With HLE17, we obtain for Mg<sub>2</sub>Rh<sub>6</sub>C in Fm-3m an electronic density of states near the Fermi level (within about 0.2 eV) of 0.836 states/eV per atom.

With HSE06, we obtain for a thin (010)-oriented layer of GaAl<sub>2</sub>N<sub>3</sub> (about 14 Å thick ({110} on the underlying cubic axes)) a computed E<sub>gap</sub> of 3.73 eV.